Calculated properties

With hybrid DFT (HSE06), we obtain for CrTe3Se8 [P-3m1, #164] a calculated band gap of 0.0 eV.

With optB86b-vdW, we obtain for Sb substituting for Mn in Y2ZnMnO6 [C2/m] (1 in 4) a total magnetization of the cell of 9.998 μ_B and a max. atomic spin moment m_s of 3.478 μ_B.